DFT results

| Formula | Space group | Case | Method | Remark | Surface energy per unit area [J/m^2] | expt. |
|---|---|---|---|---|---|---|
| rock-salt ZnO | Fm-3m | (001) surface, 4.3 Å film | PBEsol | - | 0.75 | - |
| antifluorite Na2S (110) | Fm-3m | 7.0 Å film | PBE | - | 0.40 | - |
| C5 W6 (010) | C2/m | 9.1 Å film | PET-MAD-S 1.6 (machine-learned potential) | - | 2.88 | - |
| Se1 Te1 Zn2 (11-20) | R3m | 8.3 Å film | PET-OMat-S+D3(BJ) (machine-learned potential) | - | 0.44 | - |
| zinc-blende CdS | F-43m | (110) surface, 10.5 Å film | PBE | - | 0.35 | - |
| Ti (11-20) | P6/mmm | 11.3 Å film | PBEsol | - | 2.26 | Ti (phase not stated): mean surface energy = 1.7 J/m² (high temperature, printed temperature unit doubtful) |
| Cd1 Hg1 S1 Se1 (11-20) | R3m | 4.2 Å film | PBE | - | 0.25 | - |
| Al8 Co3 (100) | C2/m | 4.0 Å film | r2SCAN | doubtful: it includes the strain energy of another functional's geometry | 1.79 | - |